DFT results

DD-PBE0 on HSE06 geometries run on bixbyite In2O3 (space group Ia-3), substitutional sulfur impurity at the oxygen site, charge +1, spin 1/2, about C1 symmetry, nucleus: In with 6 O at 2.16 to 2.23 Å, 3.5 Å from the atom with the most spin (remark: this charge is never the stable one) finished: CQ(¹¹⁵In) = 165 MHz, spin density integrated over the atom's Voronoi cell = -0.004 electrons
PBEsol on HSE06 geometries run on indium gallium zinc oxide InGaZnO4 (space group P2/m), substitutional selenium impurity at the oxygen site, Ga and Zn ordered in rows, charge +3, spin 1/2, on the O site with 1 Ga and 3 In at a mean 2.15 Å, about C1 symmetry, nucleus: In with 6 O at 2.15 to 2.27 Å, 3.2 Å from the atom with the most spin (remark: this charge is never the stable one) finished: CQ(¹¹⁵In) = 190 MHz, spin density integrated over the atom's Voronoi cell = -0.002 electrons